Simulation summary

1. Y₈GeP₃Te₃ in #166: r2SCAN+rVV10 states at the Fermi level per eV per atom of its element (Y 4d) 0.68, states at the Fermi level per eV per atom of its element (Ge 4s) 0.005, states at the Fermi level per eV per atom of its element (Ge 4p) 0.051, states at the Fermi level per eV per atom of its element (P 3p) 0.061, states at the Fermi level per eV per atom of its element (Te 5s) 0.003, states at the Fermi level per eV per atom of its element (Te 5p) 0.082
2. La₁₂Fe₃In₂ intermetallic in #139: DFT (r2SCAN) states at the Fermi level per eV per atom of its element (La 5d) 0.83, states at the Fermi level per eV per atom of its element (La 4f) 0.087, states at the Fermi level per eV per atom of its element (Fe 3d) 0.48, states at the Fermi level per eV per atom of its element (In 5s) 0.020, states at the Fermi level per eV per atom of its element (In 5p) 0.47
3. Ba₄RhAg₂ intermetallic in #12: DFT (r2SCAN) states at the Fermi level per eV per atom of its element (Ba 5d) 0.61, states at the Fermi level per eV per atom of its element (Rh 4d) 0.14, states at the Fermi level per eV per atom of its element (Ag 4d) 0.021
4. CuCrTiSe4 in Imma: DFT (r2SCAN) states at the Fermi level per eV per atom of its element (Cu 3d) 0.046, states at the Fermi level per eV per atom of its element (Cr 3d) 0.017, states at the Fermi level per eV per atom of its element (Ti 3d) 0.25, states at the Fermi level per eV per atom of its element (Se 4p) 0.040
5. NaAg₂TcCl₈ (sodium silver technetium chloride) in #10: r2SCAN+rVV10 states at the Fermi level per eV per atom of its element (Ag 4d) 0.46, states at the Fermi level per eV per atom of its element (Tc 4d) 0.078, states at the Fermi level per eV per atom of its element (Cl 3p) 0.18
6. ScCu₄Ga intermetallic in #216: DFT (r2SCAN) states at the Fermi level per eV per atom of its element (Sc 3d) 0.10, states at the Fermi level per eV per atom of its element (Cu 3d) 0.016, states at the Fermi level per eV per atom of its element (Ga 4s) 0.00, states at the Fermi level per eV per atom of its element (Ga 4p) 0.11
7. CrTiTe₄ (chromium titanium telluride) in #10: r2SCAN+rVV10 states at the Fermi level per eV per atom of its element (Cr 3d) 0.22, states at the Fermi level per eV per atom of its element (Ti 3d) 0.39, states at the Fermi level per eV per atom of its element (Te 5s) 0.005, states at the Fermi level per eV per atom of its element (Te 5p) 0.34
8. Y₄FeSn intermetallic in #2: DFT (r2SCAN) states at the Fermi level per eV per atom of its element (Y 4d) 0.51, states at the Fermi level per eV per atom of its element (Fe 3d) 0.14, states at the Fermi level per eV per atom of its element (Sn 5s) 0.013, states at the Fermi level per eV per atom of its element (Sn 5p) 0.15
9. Hf₂Ti₂C₃ (hafnium titanium carbide) in #12: DFT (r2SCAN) states at the Fermi level per eV per atom of its element (Hf 5d) 0.39, states at the Fermi level per eV per atom of its element (Ti 3d) 0.65, states at the Fermi level per eV per atom of its element (C 2p) 0.071
10. OsBe₄Si (osmium beryllium silicide) in #216: DFT (r2SCAN) states at the Fermi level per eV per atom of its element (Os 5d) 0.012, states at the Fermi level per eV per atom of its element (Si 3p) 0.001
11. AgPt₂Se₄ (silver platinum selenide) in #227: DFT (r2SCAN) states at the Fermi level per eV per atom of its element (Ag 4d) 0.070, states at the Fermi level per eV per atom of its element (Pt 5d) 0.78, states at the Fermi level per eV per atom of its element (Se 4p) 0.53
12. Mn4FeGe3 in P-31m: DFT (r2SCAN) states at the Fermi level per eV per atom of its element (Mn 3d) 0.39, states at the Fermi level per eV per atom of its element (Fe 3d) 0.63, states at the Fermi level per eV per atom of its element (Ge 4s) 0.036, states at the Fermi level per eV per atom of its element (Ge 4p) 0.16
13. cubic Laves phase LaAl2 in Fd-3m: DFT (r2SCAN) states at the Fermi level per eV per atom of its element (La 5d) 0.79, states at the Fermi level per eV per atom of its element (La 4f) 0.096, states at the Fermi level per eV per atom of its element (Al 3p) 0.39
14. La₂ScNi₃Ge₄ (lanthanum scandium nickel germanide) in #115: DFT (r2SCAN) states at the Fermi level per eV per atom of its element (La 5d) 0.39, states at the Fermi level per eV per atom of its element (La 4f) 0.079, states at the Fermi level per eV per atom of its element (Sc 3d) 0.64, states at the Fermi level per eV per atom of its element (Ni 3d) 0.60, states at the Fermi level per eV per atom of its element (Ge 4s) 0.038, states at the Fermi level per eV per atom of its element (Ge 4p) 0.31
15. Mn₄GeC₂As in #187: DFT (r2SCAN) states at the Fermi level per eV per atom of its element (Mn 3d) 0.44, states at the Fermi level per eV per atom of its element (Ge 4s) 0.029, states at the Fermi level per eV per atom of its element (Ge 4p) 0.14, states at the Fermi level per eV per atom of its element (C 2p) 0.13, states at the Fermi level per eV per atom of its element (As 4s) 0.062, states at the Fermi level per eV per atom of its element (As 4p) 0.27
16. MgAg₂Ga₃ intermetallic in #65: DFT (r2SCAN) states at the Fermi level per eV per atom of its element (Ag 4d) 0.071, states at the Fermi level per eV per atom of its element (Ga 4s) 0.14, states at the Fermi level per eV per atom of its element (Ga 4p) 0.34